Crystal, Space group, Method, Conduction-band density-of-states effective mass [mₑ], 300 K effective density of conduction-band states N_C [cm^-3], Energy separation between the two lowest conduction bands [eV], Effective mass of a hole (m*_h) [mₑ], Hole DOS mass m_dh [mₑ], VB effective density of states at 300 K [cm^-3]
monoclinic Ba3 N6 Si2 Sr2, C2/c, r2SCAN, 0.54, 9.9e+18, 0.45, 1.8, 2.8, 1.2e+20